Calculated properties

At the DFT (PBEsol) level, the Sn_n cluster (n = 3) adsorbed on a 1T-phase SnS₂ monolayer (most stable structure located, not reacted with the substrate) (remark: the same calculation in r2SCAN+rVV10 missed its lab check; the program warned about an electronic state) shows a cluster binding energy per atom with respect to atoms in vacuum (> 0 if bound) of 2.94 eV. According to r²SCAN+rVV10, initially bare tetragonal SrTiO3(001), TiO2-ended, after replacing 9.9 O per nm² by S (1.21 nm² cell) (remark: a rebuilt layer, which a real surface needn't reach) has a broken backbonds per supercell of 20. According to r²SCAN with HSE06 band edges, cadmium replacing aluminum in ScAl₇N₈ (Cm) (chemically ordered alloy, 2a site, 4 N neighbors, mean bond length 1.91 Å, elemental reservoirs) (remark: not converged with the cell's size; not checked against measurements) has a formation energy (E_F = E_g/2) of 4.45 eV and a preferred defect charge q with the electron chemical potential at mid-gap of -1 e. According to DFT (r2SCAN), an O atom (bonded to 1 In and 2 Ga; to 2 Ga without the defect; 2.67 Å from the defect) at interstitial H (charge -1; as H on metal; nearest metals In at 1.7 Å, Ga at 2.3 Å, Ga at 2.7 Å, Ga at 2.9 Å and Ga at 3.0 Å) in amorphous indium gallium oxide with an atomic In:Ga ratio of 1:5 (remark: not checked against measurements; a learned potential made the glass; usually not the lowest form at this charge; includes a lasting rearrangement of the glass; without the cell's charged background, about 0.2 eV higher per unit of positive charge; with the core hole its sign may differ) has an O 1s XPS binding energy shift (initial-state approximation) referenced to the mean of all O sites in the defect-free film of -0.97 eV and an initial-state contribution to the O 1s binding energy shift, referenced to the same atom with no defect present of 0.52 eV. According to harmonic transition-state theory on RPBE//rev-vdW-DF2, the reaction CH₃CH₂OH* → CH₃CH₂O* + H* on Ru(0001) precovered with 1.3 DMBD per nm² (1.59 nm² cell, dmbd: 2,3-dimethylbutadiene) (remark: any barrier to entering the layer is left out) has a log10 γ (reaction probability per gas-phase collision with the surface, no blocking by the layer, 300 °C) of -10.5. At the DFT (r2SCAN) level, an added chlorine atom in amorphous TiSi (one supercell, lowest-energy site, Ti at 2.35, 2.39, 2.49, 2.53 and 2.67 Å) (remark: a most stable site has a host atom moved to another place, and a lower one may have been missed; a learned potential made the glass) shows a lowest of the three Cl vibrational frequencies with host atoms fixed of 186 cm⁻¹, an intermediate of the three vibrational eigenfrequencies of the Cl atom in a static host of 239 cm⁻¹ and a highest of the three Cl vibrational frequencies with host atoms fixed of 332 cm⁻¹. At the r²SCAN+rVV10//rev-vdW-DF2 level, AlH(CH₃)₂(ads) on Al₃Ta(110) (Al-term., 8.6 CH₃/nm² preadsorbed) (cell cross-section 1.4 nm^2) (remark: the same calculation in rev-vdW-DF2 missed its lab check on clean surfaces; an adsorbed state may be short-lived; the layer has a lower arrangement that the search missed; it binds differently on the clean surface) shows a change in adsorption energy relative to the clean surface (positive = weaker binding) of 1.38 eV. At the r²SCAN+rVV10 level, antipolar orthorhombic (Pbca) HfO2 with Mg on 3.12% of the cation sites and Ta on 6.25% of the cation sites (stress-free, one quasi-random Hf29Ta2MgO64 cell) (remark: not checked against measurements) shows a short lattice constant of the pseudocubic cell of 4.979 angstrom, a median of the three pseudocubic lattice parameters of 5.039 angstrom and a longest edge of the pseudocubic cell of 5.208 angstrom. According to BEEF-vdW on rev-vdW-DF2 geometries, an ordered monolayer of the carboxylic acid C8H8O2 (R-COOH → RCOO* + ½ H2, R = benzyl) on pristine Ag(111) (surface density 3.47 molecules per nm², 1 in each cell) (remark: this kind of calculation missed its lab check; such changes were mostly too negative) has a work function change upon coating of -0.06 eV. According to DFT (r2SCAN), orthorhombic Pca2₁ ZrO₂ ((101) film, -2% biaxial strain, lowest-barrier unconstrained switching path found, 32 f.u.) (remark: not checked against measurements) has a ferroelectric switching barrier of 45.7 meV per formula unit. At the collision-limit rate theory on ωB97M-V//ωB97X-D3(BJ) level, the gas-phase ligand exchange Sc(Me-amd)Cp2 + AlH3 → ScH(Me-amd)Cp + AlH2Cp (Me-amd: N,N'-dimethylacetamidinate) (remark: not checked against measurements; no saddle was found, and the real rate may be far lower; the pair may be trapped as a complex) shows a log10 P_rxn per collision (upper limit, 100 °C, high-P limit) of -13.7, a log10 P_rxn per collision (upper limit, 200 °C, high-P limit) of -10.4, a log10 P_rxn per collision (upper limit, 300 °C, high-P limit) of -8.3 and a log10 P_rxn per collision (upper limit, 400 °C, high-P limit) of -6.7. According to r²SCAN+rVV10, the originally bare (1-102) face of alpha-Al₂O₃ after uptake of 4.1 HBr molecules per square nanometer (1.22 nm^2 surface supercell) (remark: from a provisional projection) has an avg. ICOHP (Al–O back bonds, intact), before modification, surface Al binding 1 added Br of -5.00 eV and an average Al-O back-bond ICOHP after surface modification (unbroken bonds, surface Al with 1 added Br) of -4.20 eV. At the optB88-vdW//rev-vdW-DF2 level, COOH adsorbed on Al-terminated D023-ZrAl3(110) (remark: the same calculation in rev-vdW-DF2 missed its lab check) shows a formation energy referenced to gas-phase H₂O, CH₄ and H₂ of 0.68 eV. At the hybrid DFT (HSE06) level, interstitial O near the a-Al₂O₃/a-InGaZn₄O₇ interface (0.1 Å from interface 1 in a-Al₂O₃, bonded to 2 O for q = +2 and to 2 Al + 3 Zn for q = -2) (remark: one site in one model; the defect moves or rebonds away from this site; not converged with the cell's size; its depth differs with its charge; this method missed its lab check) shows an effective correlation energy U for defect charge q = 0 of 0.83 eV. According to hybrid DFT (HSE06), an O vacancy with added F near the Si₄O₅N₂/Si(001) interface (distance from interface 1 into the amorphous Si₄O₅N₂: 0.6 Å) (remark: one site in one model; this method missed its lab check) has a one third of the trace of the 29Si hyperfine tensor A, atom with the most spin, charge state 0 of -266.0 MHz. According to hybrid DFT (HSE06), a complex of tungsten replacing hafnium and an oxygen vacancy defect in m-hafnium dioxide (charge -1, spin 3/2, on the O site with 3 Hf at a mean 2.08 Å, about C1 symmetry, nucleus: Hf with 7 O at 2.05 to 2.25 Å, 3.31 Å from the atom with the most spin) has a Voronoi spin population of the atom of 0.015 electrons, a spin-up minus spin-down s occupation in the atom's PAW sphere of 0.001 electrons and a d-projected spin magnetization within the atom's PAW sphere of 0.011 electrons. At the RPBE//r²SCAN+rVV10 level, the reaction C2H5* + H* → C2H6(g) (recombinative desorption) at two bonded surface atoms (Al-C2H5 and N-H) on otherwise adsorbate-free AlN(11-20) (slab area 1.07 nm² per cell) (remark: not checked against measurements) shows an energy of the separated products relative to the initial state of 0.00 eV. According to LAK on r²SCAN geometries, an In atom (bonded to 6 O; 3.85 Å from the defect) at an O vacancy holding one H (charge -1; as H on metal; the missing O was bonded to 3 In and 1 Ga; nearest metals In at 1.9 Å, In at 2.0 Å, Ga at 2.1 Å, In at 2.7 Å and Ga at 3.7 Å) in amorphous In-Ga oxide (In:Ga = 3:1) (remark: such values missed their lab check, which had only other elements; a learned potential made the glass; it may ionize in a larger cell; metals trap two of the electrons, and in HSE06 such forms are almost never as stable as charge +1; the sign means little, as η is near 1) has a ¹¹⁵In quadrupolar coupling constant C_Q of 112 MHz. According to DFT (r2SCAN), a Zn atom (bonded to 4 O; 2.96 Å from the defect) at interstitial H (charge +1; as a hydroxyl; nearest metals Zn at 2.3 Å, Zn at 2.5 Å, Zn at 2.5 Å, Zn at 2.6 Å and Zn at 2.7 Å) in amorphous Ga-Zn oxide (Ga:Zn = 1:5) (remark: such values missed their lab check; a learned potential made the glass) has a ⁶⁷Zn quadrupole coupling constant (C_Q) of 12.4 MHz and a quadrupole asymmetry parameter η of 0.72. According to r²SCAN+rVV10, the reaction Zn(C2H5)2(g) → ZnC2H5* + C2H5* (dissociative adsorption; ZnC2H5 goes to the P atom and C2H5 to the Ga atom) at two bonded surface atoms (bare Ga and bare P) on clean GaP(110) surface (slab area 1.25 nm² per cell) has a ZPE correction to the pre-reaction adsorption energy of 0.00 eV and a zero-point correction to the energy of reaction, from isolated reactants to the product of 0.02 eV. At the DFT (r2SCAN) level, sulfur replacing oxygen in β-gallia (C2/m) (O sublattice position coordinated by 3 Ga atoms, mean separation 1.91 Å, total spin magnetization 1 μB (charge state +1), 0 μB (charge state 0)) (remark: one charge is never the lowest (negative U); from an extrapolated curve; such values missed their lab check) shows an E_rel (q = +1, from the q = 0 geometry) of 0.66 eV and a Huang–Rhys factor S for relaxation in charge state +1 from the geometry of charge state 0 of 18. According to PBEsol on rescaled r²SCAN geometries, a free-standing 0.86 nm diameter [0001] nanowire of Cu2Al3 (P-3m1) (20 atoms per repeat, as Al12Cu8, 300 K, current along the wire) (remark: not checked against measurements; very sensitive to the Fermi level) has a ballistic Landauer conductance at μ − E_F = -0.2 eV of 4.08 G₀, a ballistic Landauer conductance at μ − E_F = -0.1 eV of 4.42 G₀, a ballistic Landauer conductance at μ − E_F = +0.1 eV of 1.90 G₀ and a ballistic Landauer conductance at μ − E_F = +0.2 eV of 3.02 G₀. According to LAK ΔSCF on r²SCAN geometries, a metal with a share of the trapped electrons at an O vacancy holding one H (charge -1; with two electrons trapped on metals) in low-density amorphous InGaZnO₄ (4.75 g/cm³) (remark: not checked against measurements; a learned potential made the glass; most sites may ionize in a larger cell; some sites aren't minima in HSE06; some sites include a lasting rearrangement of the glass; most sites are probably less stable than at charge +1) has a dispersion (1 s.d.) of indium 3d core-level shifts among the 30 such sites occupied by indium of 0.41 eV. According to G0W0@ωB97X-D3(BJ)//ωB97X-D3(BJ), gaseous Al(OEt)2 (name: diethoxoaluminium) (remark: not checked against measurements) has an E_B of occupied level 13 (numbered from the HOMO, degenerate levels grouped) of 20.4 eV, an E_B of occupied level 14 (numbered from the HOMO, degenerate levels grouped) of 23.9 eV and an E_B of occupied level 15 (numbered from the HOMO, degenerate levels grouped) of 30.3 eV.